Simulation summary

With r²SCAN, we obtain for an O vacancy with added 2 F near the interface of SiO2 on Si(001) (model 2) (1.4 Å into the a-SiO$_2$ from interface 1) (remark: one site in one model; not checked against measurements) a binding energy (positive if bound) relative to 2 separate atoms of interstitial F 5.4 Å into the amorphous SiO2 (Fermi level at the VBM of Si) of 4.35 eV, a binding energy (positive if bound) relative to 2 separate atoms of interstitial F 5.4 Å into the amorphous SiO2 (Fermi level at mid-gap of Si) of 3.59 eV and a binding energy (positive if bound) relative to 2 separate atoms of interstitial F 5.4 Å into the amorphous SiO2 (Fermi level at the CBM of Si) of 2.84 eV.